First-principles data

Sn6Cu2Pd3Co (space group P-3m1)
functional: PBEsol
remark: doubtful: the average over energy may be far from the value at the Fermi level itself, and can even change the other way
density of electronic states g(E) within roughly 0.4 eV on either side of the Fermi level: 0.505 states/eV per atom

Rh6ScC2Te2 (space group Pm)
functional: rSCAN
remark: doubtful: it includes the strain energy of another functional's geometry
ΔH_f: -0.17 eV/atom

ZnN4H8Br2 (space group C2/m), +1% equibiaxial strain in (001)
functional: HSE06@PBE
calculated smallest direct gap: 5.797 eV

CuNiCo2 (space group I4/mmm)
functional: PBE
lattice parameter a: 3.482 Å
length of lattice vector c: 7.366 Å
crystallographic density D_x: 8.927 g/cm³
⟨d_NN⟩: 2.462 Å